Calculated properties

CdGeN2 in Pna21, Ge vacancy / r2SCAN with HSE06 band edges / number of unpaired spins in charge state +2: 0.00 / number of unpaired spins in charge state +1: 1 / number of unpaired spins in charge state 0: 0.00
Al2Mo3O12 in Pbcn, Mg on Al's site / r2SCAN with HSE06 band edges / number of unpaired spins in charge state +1: 0.00 / number of unpaired spins in charge state 0: 1 / number of unpaired spins in charge state -1: 0.00
InScO3 in R-3, interstitial Sc (Sc_i) / r2SCAN with HSE06 band edges (remark: further charges may be stable) / number of unpaired spins in charge state +3: 0.00 / number of unpaired spins in charge state +2: 1
Sr2NO6H3 in P-62m, Y-on-Sr substitution (YSr) / r2SCAN with HSE06 band edges (remark: further charges may be stable) / number of unpaired spins in charge state +1: 0.00 / number of unpaired spins in charge state 0: 1
Sn9TiO20 in C2/m, vacant Sn site (VSn), lattice site 4i, frac. coords [0.4, 0, 0.9] / r2SCAN with HSE06 band edges / number of unpaired spins in charge state +2: 0.00 / number of unpaired spins in charge state +1: 1 / number of unpaired spins in charge state 0: 0.00 / number of unpaired spins in charge state -1: 1 / number of unpaired spins in charge state -3: 1 / number of unpaired spins in charge state -4: 0.00
Al4BaO7 in Pmn21, N-on-O substitution (NO), 4b site (0.22, 0.86, 0.33) / r2SCAN with HSE06 band edges / number of unpaired spins in charge state +3: 0.00 / number of unpaired spins in charge state +2: 1 / number of unpaired spins in charge state +1: 0.00 / number of unpaired spins in charge state 0: 1 / number of unpaired spins in charge state -1: 0.00
Bi2CaO4 in C2/m, F-on-O substitution (FO), lattice site 4i, frac. coords [0.37, 0, 0.04] / r2SCAN with HSE06 band edges (remark: further charges may be stable) / number of unpaired spins in charge state +1: 0.00 / number of unpaired spins in charge state 0: 1
SnHfSi2O7 in C2, vacant O site (VO), direct coordinates 0.14 0.19 0.26, Wyckoff symbol 4c / r2SCAN with HSE06 band edges / number of unpaired spins in charge state +2: 0.00 / number of unpaired spins in charge state 0: 0.00 / number of unpaired spins in charge state -1: 1 / number of unpaired spins in charge state -2: 0.00
Al2Te5 in C2/m, F-on-Te substitution (FTe), lattice site 4i, frac. coords [0.41, 0, 0.12] / r2SCAN+rVV10 with HSE06 band edges (remark: further charges may be stable) / number of unpaired spins in charge state +1: 0.00 / number of unpaired spins in charge state -1: 0.00 / number of unpaired spins in charge state -2: 1 / number of unpaired spins in charge state -3: 0.00
ferroelectric lithium niobate, interstitial Nb (Nb_i) / r2SCAN with HSE06 band edges (remark: further charges may be stable) / number of unpaired spins in charge state +5: 0.00 / number of unpaired spins in charge state +4: 1 / number of unpaired spins in charge state +3: 0.00 / number of unpaired spins in charge state -1: 0.00
SrAgP in P63/mmc, O on P's site / r2SCAN with HSE06 band edges / number of unpaired spins in charge state +1: 0.00 / number of unpaired spins in charge state 0: 1 / number of unpaired spins in charge state -1: 0.00
In2ZnTeSe3 in P1, Li-on-Zn substitution (LiZn) / r2SCAN+rVV10 with HSE06 band edges (remark: further charges may be stable) / number of unpaired spins in charge state 0: 1 / number of unpaired spins in charge state -1: 0.00
barium titanate in C2221, interstitial H (H_i) / r2SCAN with HSE06 band edges (remark: further charges may be stable) / number of unpaired spins in charge state +1: 0.00 / number of unpaired spins in charge state 0: 1
cuprous oxide in Pn-3m, interstitial H (H_i) / r2SCAN with HSE06 band edges / number of unpaired spins in charge state +1: 0.00 / number of unpaired spins in charge state 0: 1 / number of unpaired spins in charge state -1: 0.00
ZnMg2P2 in P3m1, Co-on-Mg substitution (CoMg), at (0, 0, 0), Wyckoff 1a / r2SCAN with HSE06 band edges (remark: further charges may be stable) / number of unpaired spins in charge state +2: 1 / number of unpaired spins in charge state 0: 3 / number of unpaired spins in charge state -1: 2
CuLiO in I4/mmm, interstitial Li (Li_i) / r2SCAN with HSE06 band edges / number of unpaired spins in charge state +1: 0.00 / number of unpaired spins in charge state 0: 1